Calculated properties

* In4GaAsSb4 (space group Imm2, No. 44), (001) plane strained biaxially by -1.6%: PET-OMat-S (machine-learned potential) elastic strain energy 3.115 meV per atom, half-trace of the in-plane stress tensor (compression negative) -0.931 GPa
* SnGe2SiSe8 (space group P-4): PBEsol volume 27.5 Å³/atom
* FeAu2Ag6 (space group C2/m, No. 12): r²SCAN magnetic moment 0.37 μ_B/atom
* WSn3Se8 (space group P3m1, No. 156): MS2 (remark: doubtful: it includes the strain energy of another functional's geometry) formation energy per atom -0.30 eV atom⁻¹
* Ta6InSn (space group Pm-3, No. 200): HSE06 (remark: doubtful: it includes the strain energy of another functional's geometry) formation energy per atom -0.03 eV atom⁻¹
* Sc3Pd2Cu (space group P-3m1, No. 164): r²SCAN near-Fermi-level density of states (DOS, window half-width ≈ 0.4 eV) 0.662 states/eV per atom, Voigt–Reuss–Hill shear modulus 37.94 GPa, isotropic Young's modulus in the Voigt–Reuss–Hill (VRH) scheme 102.3 GPa, C11 166.2 GPa, C12 87.86 GPa, C13 83.07 GPa
* CsMg2Cd2As3 (space group P4mm, No. 99): DD-RSH-CAM theoretical Eg (direct) 1.681 eV
* CoPd3 (space group P63/mmc, No. 194): PET-OMat-S (machine-learned potential) Voigt–Reuss–Hill shear modulus 48.35 GPa, isotropic Young's modulus in the Voigt–Reuss–Hill (VRH) scheme 131.9 GPa, C11 237.5 GPa, C12 142.1 GPa, C13 105.2 GPa, C33 277.7 GPa
* KScIn2Br6 (space group R3, No. 146), R3 ordering, 60% unlike pairs: r²SCAN (remark: doubtful: a label or description may not fit the structure that was computed) energy measured from that of the R3 ordering with an unlike-pair fraction of 100% 3.598 meV per atom
* Na4SO5 (space group I4, No. 79): MACE-MPA-0 (machine-learned potential) (remark: without LO-TO splitting) top zone-centre optical mode 844 cm-1
* Zr3Pt4Sb4 (space group I-42m, No. 121): LDA formation energy per atom -0.83 eV atom⁻¹
* CuGa2PSe2 (space group I-4m2, No. 119): PBEsol Voigt–Reuss–Hill shear modulus 36.03 GPa, isotropic Young's modulus in the Voigt–Reuss–Hill (VRH) scheme 93.24 GPa, C11 131.4 GPa, C12 34.63 GPa, C13 59.82 GPa